SiO2/4H-SiC (polar faces, model 4), added P atom (bonded to 3 C at 1.89 Å; 0.6 Å into the 4H-SiC from the interface at the Si face (0001) of 4H-SiC) at a C dangling bond (backed by three C, a C on a Si site of the top layer) with P in place of the C (charge 0; 0.6 Å into the 4H-SiC from the interface at the Si face (0001) of 4H-SiC) in a stack by r2SCAN ΔSCF on HSE06 geometries (remark: atoms' shifts narrowly missed their lab check; one small model of the interface) → P 2p3/2 CEBE (zero at E_V of 4H-SiC, scale calibrated to one measured line) 128.92 eV
bare β-Si3N4 (10-10) surface, P atom (bonded to 3 H, and to Si of the surface) of intact adsorbed PH3, coverage 0.76 per nm² by HSE06 ΔSCF on r2SCAN+rVV10 geometries (remark: its lab check passed, but had no case like this) → E_B(P 2p3/2) (adsorbate-free surface E_vac = 0, calibrated to one experimental line) 139.05 eV